Relaxed structures from a DFT study of a neutral S atom on C's site in clean diamond(001)-2×1

They can include metastable forms and reference structures, such as a clean host or a free molecule. Learned potentials proposed many of the starting structures, and made any amorphous part.

A slab (C223H16S, net moment 0.6 μB), relaxed in r2SCAN+rVV10 with the first 48 atoms held:
240
Lattice="10.0618 0 0 0 10.0618 0 0 0 25" pbc="T T F"
H 1.184 0 6
H 3.847 0 6
H 6.215 0 6
H 8.878 0 6
H 1.184 2.515 6
H 3.847 2.515 6
H 6.215 2.515 6
H 8.878 2.515 6
H 1.184 5.031 6
H 3.847 5.031 6
H 6.215 5.031 6
H 8.878 5.031 6
H 1.184 7.546 6
H 3.847 7.546 6
H 6.215 7.546 6
H 8.878 7.546 6
C 0.8 0 7.01
C 4.231 0 7.01
C 5.831 0 7.01
C 9.262 0 7.01
C 0.8 2.515 7.01
C 4.231 2.515 7.01
C 5.831 2.515 7.01
C 9.262 2.515 7.01
C 0.8 5.031 7.01
C 4.231 5.031 7.01
C 5.831 5.031 7.01
C 9.262 5.031 7.01
C 0.8 7.546 7.01
C 4.231 7.546 7.01
C 5.831 7.546 7.01
C 9.262 7.546 7.01
C 1.258 1.258 7.785
C 3.773 1.258 7.785
C 6.289 1.258 7.785
C 8.804 1.258 7.785
C 1.258 3.773 7.785
C 3.773 3.773 7.785
C 6.289 3.773 7.785
C 8.804 3.773 7.785
C 1.258 6.289 7.785
C 3.773 6.289 7.785
C 6.289 6.289 7.785
C 8.804 6.289 7.785
C 1.258 8.804 7.785
C 3.773 8.804 7.785
C 6.289 8.804 7.785
C 8.804 8.804 7.785
C 2.505 1.242 8.609
C 7.548 1.257 8.629
C 2.518 3.773 8.621
C 7.548 3.773 8.631
C 2.505 6.305 8.609
C 7.548 6.29 8.629
C 2.513 8.804 8.626
C 7.547 8.804 8.628
C 5.045 1.244 8.772
C -0.001 1.257 8.787
C 0.001 3.773 8.789
C 5.034 3.773 8.78
C -0.001 6.29 8.787
C 5.045 6.302 8.772
C 5.035 8.804 8.784
C 10.061 8.804 8.786
C 2.5 2.484 9.525
C 2.5 5.062 9.525
C 5.06 2.492 9.617
C 7.55 2.514 9.557
C 10.059 2.514 9.643
C 7.55 5.032 9.557
C 10.059 5.033 9.643
C 5.06 5.054 9.617
C 7.548 7.548 9.555
C 10.06 7.548 9.641
C 2.511 7.554 9.552
C 5.037 7.553 9.639
C 2.511 10.055 9.552
C 5.037 10.055 9.639
C 7.548 10.061 9.555
C 10.06 10.061 9.641
C 3.772 2.374 10.4
C 3.772 5.173 10.4
C 1.262 2.507 10.5
C 6.307 2.509 10.499
C 8.793 2.514 10.497
C 1.262 5.04 10.5
C 6.307 5.038 10.499
C 8.793 5.032 10.497
C 1.265 7.55 10.493
C 6.303 7.55 10.493
C 8.793 7.548 10.494
C 3.763 7.568 10.491
C 3.763 10.04 10.491
C 1.265 10.059 10.493
C 6.303 10.059 10.493
C 8.793 10.061 10.494
S 3.65 3.773 11.308
C 3.767 1.214 11.388
C 1.264 1.251 11.389
C 6.306 1.253 11.389
C 8.791 1.255 11.388
C 1.221 3.773 11.402
C 6.327 3.773 11.396
C 8.787 3.773 11.391
C 1.264 6.295 11.389
C 3.767 6.333 11.388
C 6.306 6.294 11.389
C 8.791 6.291 11.388
C 1.267 8.804 11.387
C 3.761 8.804 11.387
C 6.304 8.804 11.388
C 8.791 8.804 11.387
C 2.507 1.249 12.282
C 5.04 1.251 12.282
C 7.549 1.255 12.283
C 10.057 1.254 12.284
C 7.56 3.773 12.285
C 10.03 3.773 12.289
C 2.507 6.297 12.282
C 5.04 6.295 12.282
C 7.549 6.292 12.283
C 10.057 6.292 12.284
C 2.513 8.804 12.28
C 5.033 8.804 12.281
C 7.548 8.804 12.281
C 10.06 8.804 12.281
C 2.379 3.773 12.397
C 5.156 3.773 12.379
C 2.494 2.493 13.207
C 5.049 2.503 13.206
C 7.549 2.511 13.172
C 10.051 2.51 13.187
C 5.049 5.044 13.206
C 7.549 5.036 13.172
C 10.051 5.036 13.187
C 2.494 5.053 13.207
C 5.033 7.549 13.183
C 7.547 7.548 13.168
C 10.059 7.549 13.181
C 2.513 7.55 13.17
C 2.513 10.058 13.17
C 5.033 10.059 13.183
C 7.547 10.06 13.168
C 10.059 10.06 13.181
C 3.752 -0.001 14.067
C 1.259 2.503 14.089
C 3.752 2.515 14.08
C 6.321 2.504 14.085
C 8.78 2.512 14.073
C 1.259 5.044 14.089
C 3.752 5.031 14.08
C 6.321 5.043 14.085
C 8.78 5.035 14.073
C 1.274 7.549 14.069
C 3.752 7.547 14.067
C 6.312 7.548 14.069
C 8.782 7.548 14.068
C 1.274 10.06 14.069
C 6.312 10.06 14.069
C 8.782 10.06 14.068
C 1.27 1.25 14.969
C 3.752 1.254 14.963
C 6.314 1.251 14.968
C 8.78 1.254 14.963
C 1.271 3.773 14.97
C 3.752 3.773 14.967
C 6.312 3.773 14.967
C 8.78 3.773 14.962
C 1.27 6.296 14.969
C 3.752 6.292 14.963
C 6.314 6.295 14.968
C 8.78 6.292 14.963
C 1.276 8.804 14.96
C 3.752 8.804 14.958
C 6.309 8.804 14.959
C 8.781 8.804 14.96
C 5.031 1.256 15.78
C 10.056 1.253 15.784
C 5.031 3.773 15.781
C 10.055 3.773 15.783
C 5.031 6.291 15.78
C 10.056 6.293 15.784
C 5.03 8.804 15.777
C 10.059 8.804 15.779
C 2.513 1.256 15.935
C 7.546 1.253 15.938
C 2.512 3.773 15.937
C 7.545 3.773 15.936
C 2.513 6.291 15.935
C 7.546 6.293 15.938
C 2.514 8.804 15.931
C 7.545 8.804 15.933
C 5.03 2.514 16.62
C 10.057 2.514 16.621
C 5.03 5.032 16.62
C 10.057 5.033 16.621
C 5.029 7.548 16.619
C 10.058 7.549 16.621
C 5.029 10.06 16.619
C 10.058 10.059 16.621
C 2.516 2.514 16.877
C 7.542 2.514 16.878
C 2.516 5.032 16.877
C 7.542 5.032 16.878
C 2.517 7.547 16.875
C 7.543 7.549 16.879
C 2.517 10.061 16.875
C 7.543 10.06 16.879
C 1.166 -0.001 17.675
C 3.868 -0.001 17.673
C 1.165 2.514 17.675
C 3.868 2.515 17.674
C 6.19 2.515 17.675
C 8.892 2.515 17.677
C 1.165 5.032 17.675
C 3.868 5.032 17.674
C 6.19 5.031 17.675
C 8.892 5.031 17.677
C 1.166 7.547 17.675
C 3.868 7.547 17.673
C 6.19 7.548 17.674
C 8.892 7.549 17.678
C 6.19 10.061 17.674
C 8.892 10.059 17.678
C 0.696 1.257 18.361
C 4.332 1.257 18.365
C 5.725 1.257 18.365
C 9.364 1.256 18.36
C 0.695 3.773 18.359
C 4.332 3.773 18.365
C 5.725 3.773 18.366
C 9.362 3.773 18.362
C 0.696 6.29 18.361
C 4.332 6.29 18.365
C 5.725 6.29 18.365
C 9.364 6.29 18.36
C 0.697 8.804 18.361
C 4.332 8.804 18.364
C 5.724 8.804 18.366
C 9.363 8.804 18.365
